When the (11-20) Cs5CuSb2 surface [R-3m, #166] (15.9 Å thick layer) is calculated with DFT (PBEsol), the conduction band minimum below the vacuum level is 1.8 eV.

When the (10-10) Cd6Se5Te surface [P31m, #157] (19.6 Å thick layer) is calculated with DFT (r2SCAN), the conduction band minimum below the vacuum level is 4.4 eV.